Calculated properties

DFT (PBEsol) predicts that iron monoboride (0 0 1) (Pnma, no. 62) (4.0 Å thick layer) has a work function Φ of 4.88 eV. Measurements on FeB (Pnma) find a work function of 3.6 eV.

rVV10 gives a 2D slab of ScSeCl (Pmmn, no. 59) (2 layers thick) an average electron effective mass of 2.87 m₀.

DFT (PBEsol) gives Hf2Co2Zn (Immm) (remark: doubtful: it relaxed to a cell whose proportions differ from the given one's by over 8%) a cell volume per atom of 14.9 Å3/atom.

DFT (PBEsol) gives CaMgS$_{2}$ (Cmcm, no. 63) (remark: doubtful) a hole effective mass (harmonic mean over directions) of 0.499 m₀.

PET-OMat-S (machine-learned potential) gives Sr substituting for Cd in chalcopyrite CdGeAs2 (I-42d) (1 in 8) a substitutional energy of -0.68 eV.

r²SCAN+rVV10 predicts that a substitutional phosphorus impurity at the sulfur site (next to 3 Cd and 1 Mn) in Cd$_{4}$MnS$_{5}$ (I-4, no. 82) (1 of 15 replaced) has a net spin magnetisation per cell of 14 Bohr magnetons and a maximum local spin moment of 4.342 Bohr magnetons.

DFT (r2SCAN) gives Sr$_{3}$CoC$_{3}$PN$_{2}$ (Pm, no. 6) a hole effective mass (harmonic mean over directions) of 2.498 m₀.

hybrid DFT (HSE06) predicts that Mn substituting for Sn (site 2 of 2) in SnS2 (R-3m) (1 in 12) has a calculated widest DOS gap near the Fermi level E$_{F}$ of 1.339 eV, a calculated E$_{gap}$ (HOMO-LUMO) of 1.339 eV, a net spin magnetisation per cell of 3 Bohr magnetons and a maximum local spin moment of 3.571 Bohr magnetons. When undoped SnS2 (2H) is measured, the band gap is 2.18 eV.

vdW-DF-cx predicts that a neutral selenium monovacancy in a sheet of VSe$_{2}$H (48 atoms per supercell, pure elements as reference) (remark: doubtful: it includes the strain energy of another functional's geometry) has a defect formation energy of 1.86 eV.

BLYP predicts that Ti$_{5}$Pd (1 1 0) (P4/mmm, no. 123) (8.2 Å thick layer) (remark: doubtful: it includes the strain energy of another functional's geometry) has a surface energy of 1.24 J/m^2.

DFT (PBEsol) predicts that a neutral cobalt-on-indium antisite in Y$_{3}$Co$_{3}$In (Cmcm, no. 63) (42 atoms per supercell, pure elements as reference) has a defect formation energy of 1.17 eV.

r²SCAN+rVV10 gives LaCuO$_{3}$ (0 1 0) (Ama2, no. 40) (6.3 Å thick layer) a surface energy of 1.21 J/m^2.

mBEEF gives TeSe$_{2}$O$_{6}$ (P2$_{1}$/c, no. 14) (remark: doubtful: it includes the strain energy of another functional's geometry) a ΔE$_{f}$ of -0.93 eV/atom.

r²SCAN+rVV10 gives a sheet of Mo3S2SeTe3 (Cm) (1 layer) (remark: doubtful) a VBM depth below vacuum of 5.63 eV.

DFT (PBEsol) predicts that Fe$_{3}$Co (C2/m, no. 12) has an electronic density of states near the Fermi level (within about 0.4 eV) of 0.734 states/eV per atom, a spin polarization near the Fermi level of 6.41 % and a maximum local spin moment of 2.583 Bohr magnetons.

SevenNet-0 (machine-learned potential) gives SrBeAsH (P3m1) (remark: without LO-TO splitting) a highest optical phonon frequency at Γ of 1219 cm^-1.

DFT (PBEsol) gives TaTcIrAl (F-43m) (remark: without LO-TO splitting) a highest optical phonon frequency at Γ of 303 cm^-1.

DFT (PBEsol) gives Ca$_{3}$InGa (0 0 1) (Cmcm, no. 63) (10.5 Å thick layer) a surface energy of 0.67 J/m^2.

DFT (r2SCAN) gives SrCaAuAl (0 1 0) (Amm2, no. 38) (6.5 Å thick layer) an average nearest-neighbor distance ⟨d$_{NN}$⟩ of 2.890 Å, a distance between the top and bottom atomic planes of the slab of 4.549 Å and a min. internuclear distance of 2.549 Å.

revPBE0 gives a neutral sulfur-on-silicon antisite in Cs$_{2}$SiS$_{3}$ (C2/m, no. 12) (36-atom supercell) a calculated widest DOS gap near the Fermi level E$_{F}$ of 2.276 eV and a calculated E$_{gap}$ (HOMO-LUMO) of 2.118 eV.

hybrid DFT (HSE06) predicts that a neutral Al-on-Pt antisite (site 2 of 3) in Sr2Pt4CuAl3 (P-4m2) (30-atom cell, from the pure elements) (remark: doubtful: it includes the strain energy of another functional's geometry) has a defect formation energy of 1.91 eV.

BEEF-vdW gives Mg$_{3}$La$_{2}$Co$_{2}$ (1 0 0) (C2/m, no. 12) (5.0 Å thick layer) a work function Φ of 2.95 eV.

DFT (r2SCAN) gives a neutral boron interstitial in TiIr$_{2}$Ga (I4/mmm, no. 139) (32 atoms per supercell, pure elements as reference) a defect formation energy of 1.86 eV.

DFT (r2SCAN) predicts that the (11-20) surface of PtPd2Au (C2/m) (8.3 Å film) has a surface energy of 1.72 J/m^2.

DFT (PBEsol) predicts that Al$_{2}$GeSe (1 1 0) (I-42d, no. 122) (4.1 Å thick layer) has an EA of 3.90 eV.

DFT (LDA) predicts that the (11-20) surface of KICl2 (P63/mmc) (10.0 Å film) has a surface energy of 0.16 J/m^2.

TM predicts that CaZnSbH (11-20) (R-3m, no. 166) (6.5 Å thick layer) (remark: doubtful: it includes the strain energy of another functional's geometry) has a surface energy of 0.63 J/m^2.

r²SCAN+rVV10 predicts that a substitutional manganese impurity at the cobalt site in CuCoGaO$_{4}$ (Imma, no. 74) (1 of 4 replaced) (remark: not the ground state; doubtful) has a substitutional energy of -1.84 eV.

vdW-DF2 gives Mo2Re2S5Te3 (Pm) (remark: doubtful: it includes the strain energy of another functional's geometry) a ΔE$_{f}$ of -0.28 eV/atom.

DFT (r2SCAN) gives hexagonal FeNiGe (remark: not the ground state) a ΔE$_{f}$ of -0.12 eV/atom.

r²SCAN+SOC predicts that Ba$_{3}$MnN$_{3}$ (P6$_{3}$/m, no. 176) has a total magnetic moment per atom of 0.15 μB/atom.

PBE0 predicts that Re substituting for W in WO3 (Pm-3m) (11.1% Re) has a calculated E$_{gap}$ (HOMO-LUMO) of 0.000 eV.